Formula  Symmetry  Case  Functional  Distance between Co and its 4 nearest Ge neighbours [angstrom]  Co–Ge distance (5th to 10th nearest Ge atoms) [angstrom]
diamond-cubic Ge  Fd-3m  interstitial Co, charge +1, 2 unpaired electrons  DFT (PBEsol)  2.52  2.85